We ran r²SCAN on r²SCAN+rVV10 geometries on a Mo atom (in a molecule with no bond to the surface; bonded to 6 C) of intact adsorbed Mo(CO)6 on amorphous InGaZnO4 with 6.9 OH per nm² (coverage 0.86 per nm²) (remark: one small patch, and a learned potential made the glass; the surface is metastable, as it has a lower form) and found that its initial-state Bader charge of Mo (no core hole) is 1.40 e, its Mo Bader charge (core-hole state, incl. hole charge) is 1.12 e and its number of electrons gained by the adsorbate on core-hole formation from Bader analysis, which overestimates the charge transfer is 0.05. When polar orthorhombic (Pca21) ZrO2 with Be on 3.12% of the cation sites and compensating vacancies on 1.56% of the O sites (in-plane cell vectors of the polar phase's (111) plane scaled by 0% biaxial strain, own orientation of lowest energy, one special quasi-random Zr31BeO63 cell) is calculated with r²SCAN+rVV10, the average AIM (Bader) charge of Be is 1.76 e, the average AIM (Bader) charge of Zr is 2.69 e and the average AIM (Bader) charge of O is -1.35 e. When a Ga atom (neighbours O at 1.82, 1.84, 1.85 and 1.87 Å; nearest metal Ga at 3.01 Å; 2.05 Å from the defect) at an O vacancy (charge +2; the missing O was bonded to 1 In and 2 Ga; nearest metals Ga at 2.0 Å, Ga at 2.1 Å, In at 2.2 Å, Ga at 3.3 Å and Ga at 3.5 Å) in amorphous In-Ga oxide (In:Ga = 1:2) is calculated with HSE06 ΔSCF on r²SCAN geometries (remark: not checked against measurements; a learned potential made the glass; without the cell's charged background, about 0.2 eV higher per unit of positive charge), the Ga 2p XPS binding energy shift vs. the mean over Ga atoms in the defect-free film is 0.47 eV. We ran rev-vdW-DF2//r²SCAN+rVV10 on the etch reaction CdF2(s) + 2 pyridine(g) → CdF2(py)2(g) (py = pyridine) of bulk crystalline CdF2 [Fm-3m] (remark: only r2SCAN+rVV10 has a lab check's verdict) and found that its overall reaction energy, normalised to the number of atoms removed is 0.88 eV. We ran RPBE on a lone Zn adatom at a B-type step edge on the Zn(0001) surface and found that its energy at the lower step edge relative to the terrace is -0.320 eV. When a pair made of a substitutional In impurity at the Hf site and a substitutional Y impurity at the Hf site in monoclinic HfO2 (charge -1, spin 1/2, about C1 symmetry, nucleus: Y with 7 O at 2.17 to 2.34 Å, part of the defect, 4.3 Å from the atom with the most spin) is calculated with PBEsol on HSE06 geometries (remark: this charge is never the stable one; the isotropic part lacks core polarization), the ⁸⁹Y isotropic hyperfine coupling constant is -1.49 MHz and the A_dip(⁸⁹Y) (A∥ = A_iso + 2A_dip) is -0.83 MHz. When Al2 Mg1 O4 [Fd-3m, cubic] (spinel structure, uniaxial tension along [100], other stresses relaxed) is calculated with r2SCAN (remark: past the first instability in r2SCAN), the true tensile stress σ at ε = 17.5% is 25.1 GPa, the true tensile stress σ at ε = 20% is 25.9 GPa, the true tensile stress σ at ε = 22.5% is 26.1 GPa, the true tensile stress σ at ε = 25% is 25.8 GPa and the true tensile stress σ at ε = 27.5% is 25.1 GPa. When 2H-MoSe2 (P63/mmc) with a substitutional Fe_Mo density of 6.7×10²⁰ cm⁻³ (4.17% of the Mo sublattice) (bulk layered crystal, periodic neutral dopants, undoped r2SCAN+rVV10 lattice, site symmetry mm2, no SOC) is calculated with r²SCAN on r²SCAN+rVV10 geometries (remark: not checked against measurements; another form is close in energy, and other methods may prefer it), the Fe-projected weight of the conduction-band edge is 11 % and the E_c(minority spin) − E_c(majority spin) is -0.059 eV. When an In atom (bonded to 3 C, and to O of the surface) of intact adsorbed InMe3 on clean (-111) face of ZrO2 in the monoclinic phase (adsorbed at a surface density of 0.75 × 10¹⁴ per cm²) is calculated with HSE06 ΔSCF on r²SCAN+rVV10 geometries (remark: not checked against measurements), the XPS chemical shift of In 3d5/2 referenced to In bound to 3 C in gaseous In(CH3)3 is -1.69 eV. We ran HSE06 on a substitutional Cr impurity at the Zn site in zinc-blende ZnS (energetically preferred configuration in each charge state) (remark: not checked against measurements) and found that its lowest eigenvalue of the elastic dipole tensor in charge state +1, with the Fermi level at the VBM (positive for lattice expansion) is 0.1 eV, its intermediate principal value of the elastic dipole tensor (positive = expansive) for charge state +1, Fermi level at the VBM is 0.4 eV and its maximum eigenvalue of the elastic dipole tensor P_ij for q = +1 and E_F = E_VBM (positive = expansive) is 4.5 eV. We ran DD-r²SCAN on a pair made of a substitutional Hf impurity at the Ga site and an interstitial H atom in β-Ga2O3 (energetically preferred configuration in each charge state) (remark: not checked against measurements) and found that its P_min (q = 0), lowest principal value of the elastic dipole tensor P_ij (P > 0 for expansion) is 11.1 eV, its intermediate eigenvalue of the elastic dipole tensor in charge state 0 (positive for lattice expansion) is 15.5 eV and its largest eigenvalue of the defect force-dipole tensor at charge 0 (positive when the defect expands the lattice) is 16.8 eV. We ran transition-state theory on rev-vdW-DF2//r²SCAN+rVV10 on the reaction RuO4 → RuO3* + O* (dissociative adsorption) on clean (111) surface of Rh (A = 0.99 nm² per surface cell) (remark: r2SCAN+rVV10 missed its lab check on barriers; a barrierless path may exist; its electronic state is in doubt; r2SCAN+rVV10's magnetism here may be an artefact) and found that its log10 k (s⁻¹) for barrier crossing from the adsorbed state, 100 °C is 5.2, its log10 k (s⁻¹) for barrier crossing from the adsorbed state, 200 °C is 6.8, its log10 k (s⁻¹) for barrier crossing from the adsorbed state, 300 °C is 7.9 and its log10 k (s⁻¹) for barrier crossing from the adsorbed state, 400 °C is 8.6.